Simulation summary

[r2SCAN+rVV10 shifted to the HSE06 gap] Ba4GeP4 (P-43n): refractive index extrapolated to infinite wavelength = 2.83, high-frequency dielectric constant ε∞ = 7.99, optical constant n at 589 nm = 3.51, photon energy hν at the 1 per micron onset of direct absorption = 1.71 eV, computed absorption onset relative to the band gap = 0.04 eV, photon energy hν at the 10 per micron onset of direct absorption = 2.04 eV